Simulation summary

Calculations on Ge-substituted GaN (P63mc, N-site dopant fraction 1.39%, dopant density 6.1×10²⁰ cm⁻³) (periodic charge-neutral doping, pristine r2SCAN lattice constants, SOC not included) with LAK on r2SCAN geometries (remark: not checked against measurements) yield a theoretical mean energy of the second-lowest minority-spin Ge p level in the gap (above the valence band edge) of 1.24 eV, a theoretical bottom of the second-lowest minority-spin Ge p level in the gap (above the valence band edge) of 1.17 eV, a theoretical top of the second-lowest minority-spin Ge p level in the gap (above the valence band edge) of 1.31 eV, a filling of the second-lowest minority-spin Ge p level in the gap of 50 % and a share on Ge of the second-lowest minority-spin Ge p level in the gap of 31 %.